{"formula": "SnHgS₂", "sg": "P3m1", "xc": "PBEsol", "elastic stiffness constant C11 [GPa]": 78.72, "elastic stiffness constant C12 [GPa]": 23.16, "elastic stiffness constant C13 [GPa]": 4.44, "elastic stiffness constant C33 [GPa]": 14.20, "elastic stiffness constant C44 [GPa]": -3.04}
{"formula": "LiBrF₆", "sg": "R-3m", "xc": "PBEsol", "elastic stiffness constant C11 [GPa]": 7.41, "elastic stiffness constant C12 [GPa]": 2.94, "elastic stiffness constant C13 [GPa]": 5.69, "elastic stiffness constant C33 [GPa]": 55.07, "elastic stiffness constant C44 [GPa]": 3.30}
{"formula": "BaCaAuP", "sg": "F-43m", "xc": "SevenNet-l3i5 (machine-learned potential)", "elastic stiffness constant C11 [GPa]": 69.08, "elastic stiffness constant C12 [GPa]": 31.03, "elastic stiffness constant C44 [GPa]": -4.11}
{"formula": "Ag2GaAl2", "sg": "P-3m1", "xc": "SevenNet-l3i5 (machine-learned potential)", "elastic stiffness constant C11 [GPa]": 93.47, "elastic stiffness constant C12 [GPa]": 77.52, "elastic stiffness constant C13 [GPa]": 62.57, "elastic stiffness constant C33 [GPa]": 71.05, "elastic stiffness constant C44 [GPa]": 12.46}
{"formula": "Hf₂AuAg₃", "sg": "P4mm", "xc": "PET-OMat-S (machine-learned potential)", "remark": "doubtful: the cell is unstable against strain in DFT", "elastic stiffness constant C11 [GPa]": 135.3, "elastic stiffness constant C12 [GPa]": 137.2, "elastic stiffness constant C13 [GPa]": 95.55, "elastic stiffness constant C33 [GPa]": 205.0, "elastic stiffness constant C44 [GPa]": 54.45}
{"formula": "AgNi₂AlO₄", "sg": "I-42m", "xc": "PET-OMat-S (machine-learned potential)", "remark": "doubtful: the cell is unstable against strain in DFT", "elastic stiffness constant C11 [GPa]": 118.4, "elastic stiffness constant C12 [GPa]": 187.0, "elastic stiffness constant C13 [GPa]": 104.3, "elastic stiffness constant C33 [GPa]": 102.1, "elastic stiffness constant C44 [GPa]": 40.94}
{"formula": "Fr₃OBr", "sg": "P6₃/mmc", "xc": "PET-MAD-S 1.6+D3(BJ) (machine-learned potential)", "elastic stiffness constant C11 [GPa]": 19.98, "elastic stiffness constant C12 [GPa]": 7.49, "elastic stiffness constant C13 [GPa]": 0.44, "elastic stiffness constant C33 [GPa]": 31.03, "elastic stiffness constant C44 [GPa]": 0.02, "highest Γ-point phonon frequency of the simulation cell [cm⁻¹]": 332.1}
{"formula": "LaScCu₂O₂Te₂", "sg": "P4mm", "xc": "SevenNet-l3i5 (machine-learned potential)", "remark": "doubtful: the cell is unstable against strain in DFT", "elastic stiffness constant C11 [GPa]": 116.8, "elastic stiffness constant C12 [GPa]": 37.54, "elastic stiffness constant C13 [GPa]": 43.85, "elastic stiffness constant C33 [GPa]": 81.32, "elastic stiffness constant C44 [GPa]": -15.32}
{"formula": "AlP", "sg": "P4₂/mnm", "xc": "PET-OMAD-S (machine-learned potential)", "elastic stiffness constant C11 [GPa]": 77.99, "elastic stiffness constant C12 [GPa]": 81.39, "elastic stiffness constant C13 [GPa]": 57.45, "elastic stiffness constant C33 [GPa]": 151.1, "elastic stiffness constant C44 [GPa]": 34.25}
{"formula": "NaLiSe", "sg": "R-3m", "xc": "MACE-MPA-0 (machine-learned potential)", "elastic stiffness constant C11 [GPa]": 63.33, "elastic stiffness constant C12 [GPa]": 16.43, "elastic stiffness constant C13 [GPa]": 6.36, "elastic stiffness constant C33 [GPa]": 50.88, "elastic stiffness constant C44 [GPa]": -1.63}
{"formula": "NaAgBr₆", "sg": "R-3", "xc": "PBEsol", "remark": "doubtful: the cell is unstable against strain in DFT", "elastic stiffness constant C11 [GPa]": 9.82, "elastic stiffness constant C12 [GPa]": 31.56, "elastic stiffness constant C13 [GPa]": 14.68, "elastic stiffness constant C33 [GPa]": 22.39, "elastic stiffness constant C44 [GPa]": 3.54}
{"formula": "ZrMo₂C", "sg": "P6₃/mmc", "xc": "PET-OMat-S (machine-learned potential)", "remark": "doubtful: the cell is unstable against strain in DFT", "elastic stiffness constant C11 [GPa]": 201.3, "elastic stiffness constant C12 [GPa]": 226.9, "elastic stiffness constant C13 [GPa]": 113.8, "elastic stiffness constant C33 [GPa]": 283.8, "elastic stiffness constant C44 [GPa]": 17.00}